Calculated properties

[r2SCAN+D3(BJ)] ScGeTe3 (P-31m) (remark: without LO-TO splitting): highest zone-center phonon frequency = 299 cm-1
[PBEsol] ordered Pt5Si0.5Ge0.5 (P-1) (remark: without LO-TO splitting): highest zone-center phonon frequency = 376 cm-1
[MACE-MPA-0 (machine-learned potential)] KGeNO (Pmmn) (remark: without LO-TO splitting): highest zone-center phonon frequency = 611 cm-1
[PBEsol] BaPtSO6 (P312) (remark: without LO-TO splitting): highest zone-center phonon frequency = 730 cm-1
[PET-OMat-S (machine-learned potential)] dititanium nitride (Ti2N) (P-3m1) (remark: without LO-TO splitting): highest zone-center phonon frequency = 544 cm-1
[r2SCAN] Al2GeSe (I-42d), +2% biaxial strain in the (001) plane (remark: without LO-TO splitting): highest zone-center phonon frequency = 384 cm-1
[r2SCAN] HfIrAl (F-43m) (remark: without LO-TO splitting): highest zone-center phonon frequency = 248 cm-1
[rVV10] Sn3TeS3Se2 (P3m1) (remark: without LO-TO splitting): highest zone-center phonon frequency = 286 cm-1